Computed values

We ran N12 on In4As3Sb (R3m) (-1.5% biaxial strain in the (0001) plane) (remark: without LO-TO splitting) and found that its highest Γ-point phonon frequency is 217 1/cm.

When RuSe₂ (P4₂/mnm, #136) is calculated with WC (remark: without LO-TO splitting), the highest Γ-point phonon frequency is 296 1/cm.

We ran PBEsol on CoNiCu₂ (I4̄m2, #119) (remark: without LO-TO splitting) and found that its highest Γ-point phonon frequency is 285 1/cm.

When Lu2AsBi (R-3m) (+2.4% biaxial strain in the (0001) plane) is calculated with r2SCAN (remark: without LO-TO splitting), the highest Γ-point phonon frequency is 156 1/cm.

We ran PBEsol on YSc₃O₈ (Cm, #8) (ε_biax = +1.6% in the (010) plane) (remark: without LO-TO splitting) and found that its highest Γ-point phonon frequency is 921 1/cm.

When SbSBr (C2/m, #12) is calculated with vdW-DF2 (remark: without LO-TO splitting), the highest Γ-point phonon frequency is 283 1/cm.

When CdRhPdZn (F4̄3m, #216) is calculated with HSE06 (remark: without LO-TO splitting), the highest Γ-point phonon frequency is 195 1/cm.

When HfIn₂Al (I4̄m2, #119) is calculated with HSE06 (remark: without LO-TO splitting), the highest Γ-point phonon frequency is 218 1/cm.

We ran PET-OMat-S (machine-learned potential) on ScGa (Cmcm) (remark: without LO-TO splitting) and found that its highest Γ-point phonon frequency is 234 1/cm.

We ran r2SCAN on K₅H₄Cl (Immm, #71) (lattice parameters set to Rb₅H₄Cl values) (remark: without LO-TO splitting) and found that its highest Γ-point phonon frequency is 634 1/cm.

When hcp Ba is calculated with PBEsol (remark: without LO-TO splitting), the highest Γ-point phonon frequency is 75 1/cm.

We ran r2SCAN on Li₂ZnSiS₄ (I4̄2m, #121) (remark: without LO-TO splitting) and found that its highest Γ-point phonon frequency is 532 1/cm.